Simulation summary

When La4PSb2As (Cmmm) is calculated with HSE06 hybrid DFT (remark: doubtful: it includes the strain energy of another functional's geometry), the E_f is -1.60 eV atom⁻¹. When cubic Cr₆RuPd (Pm3̄) is calculated with PET-OMat-S (machine-learned potential), the E_f is 0.16 eV atom⁻¹. We ran DFT (PBEsol) on hexagonal LaC₈ (P6/mmm) and found that its E_f is -0.11 eV atom⁻¹. When Ta6Ag3Au (Amm2) is calculated with SevenNet-l3i5 (machine-learned potential), the E_f is 0.05 eV atom⁻¹. We ran PET-MAD-S 1.6 (machine-learned potential) on cubic Ti₄N (Pm3̄m) and found that its E_f is -0.85 eV atom⁻¹. We ran GAM on HgZnSn2Sb4 (I-4) and found that its E_f is 0.03 eV atom⁻¹. We ran DFT (PBEsol) on monoclinic WAlO₄ (C2/m) and found that its E_f is -2.55 eV atom⁻¹. When cubic Ba₆MgPbO₂ (Fm3̄m) is calculated with WC, the E_f is -1.21 eV atom⁻¹. When orthorhombic AgSeSTaO₇ (Ama2) is calculated with r2SCAN+D3(BJ), the E_f is -1.59 eV atom⁻¹. We ran rev-vdW-DF2 on monoclinic InAl₂Ga₃Te₃Se₃ (Cm) and found that its E_f is -0.47 eV atom⁻¹. When tetragonal Ti₄Co₅Cu (P4/mmm) is calculated with HSE06 hybrid DFT (remark: doubtful: it includes the strain energy of another functional's geometry), the E_f is -0.01 eV atom⁻¹. We ran HSE06 hybrid DFT on wurtz-stannite Ag₂HgGeS₄ and found that its E_f is -0.31 eV atom⁻¹. When orthorhombic SiSO (I2₁2₁2₁) is calculated with AM05 (remark: doubtful: it includes the strain energy of another functional's geometry), the E_f is -1.60 eV atom⁻¹. We ran DFT (PBEsol) on orthorhombic YbNiGa (Pnma) and found that its E_f is -0.56 eV atom⁻¹. When orthorhombic Ti₂TaMoCo₁₂ (Fmm2) is calculated with DFT (PBEsol), the E_f is -0.19 eV atom⁻¹. When orthorhombic VMoSi₂Ge₂ (Aem2) is calculated with DFT-LDA, the E_f is -0.31 eV atom⁻¹. When monoclinic CsTaAsPO₈ (Cm) is calculated with SevenNet-l3i5 (machine-learned potential), the E_f is -2.17 eV atom⁻¹. When orthorhombic AuSnInSe₃ (Cmcm) is calculated with HSE06 hybrid DFT, the E_f is -0.41 eV atom⁻¹. When monoclinic Zr₆N₅O (C2/m) is calculated with DFT (PBEsol), the E_f is -2.08 eV atom⁻¹. We ran DFT-LDA on hexagonal KZnP (P6₃/mmc) and found that its E_f is -0.49 eV atom⁻¹. We ran SCAN+rVV10 on trigonal CrWCN (P3m1) (remark: doubtful: it includes the strain energy of another functional's geometry) and found that its E_f is -0.22 eV atom⁻¹. When Sr2Ag (C2/m) is calculated with TM (remark: doubtful: it includes the strain energy of another functional's geometry), the E_f is -0.10 eV atom⁻¹. We ran PET-OMAD-S (machine-learned potential) on Ti2VIr3 (P4/mmm) and found that its E_f is -0.71 eV atom⁻¹. When rhombohedral Pt₆Al₈Si (R3̄) is calculated with DFT (PBEsol), the E_f is -0.94 eV atom⁻¹. We ran DFT (PBEsol) on orthorhombic CaMg₅Ag₂ (Immm) and found that its E_f is -0.15 eV atom⁻¹. When tetragonal Cu₂AlFeS₄ (I4̄) is calculated with DFT (PBEsol), the E_f is -0.57 eV atom⁻¹. We ran DFT (PBEsol) on triclinic ordered Mo₀.₅W₀.₅PO₄F (P1̄) and found that its E_f is -2.12 eV atom⁻¹. When hexagonal Ti₄CuGaN₂ (P6̄m2) is calculated with HSE06 hybrid DFT (remark: doubtful: it includes the strain energy of another functional's geometry), the E_f is -1.13 eV atom⁻¹. We ran PET-MAD-S 1.6 (machine-learned potential) on orthorhombic ordered MoSTe₀.₅Se₀.₅ (Imm2) and found that its E_f is -0.69 eV atom⁻¹. We ran PET-MAD-S 1.6 (machine-learned potential) on monoclinic Mg₆InGa₅ (C2/m) and found that its E_f is -0.13 eV atom⁻¹. When monoclinic Na₃Li₂SbO₅ (Cm) is calculated with r2SCAN meta-GGA, the E_f is -1.86 eV atom⁻¹. We ran HSE06 hybrid DFT on monoclinic Zr₈PdPt₇Sn₂Ge₂Si₄ (Cm) and found that its E_f is -1.17 eV atom⁻¹.